Calculated properties

r2SCAN+rVV10 run on NH2-terminated α-cristobalite SiO2(101) (4.9 NH2/nm²), band of the rock of CH3 bonded to C (mixed with the C-C stretch of CH3 bonded to C; the 2nd highest in wavenumber of 3 such; 3 modes per cell) at the reacting site after the step N-H* + Hf(NEtMe)4 → N-Hf(NEtMe)3* + HNEtMe, simulation cell of 1.6 nm² (remark: not checked against measurements; one of several forms of this termination; the product may have lower forms) finished: infrared intensity (per cell, field normal to the surface) = 6.6 km/mol